Within r2SCAN+U, CaCrO(AsO4) in C2/c is found to have a volume of 11.9 Å³/atom.

Within r2SCAN+D4, orthorhombic BGaH6 in Cmcm, orthorhombic is found to have a calculated lowest direct bandgap of 4.01 eV.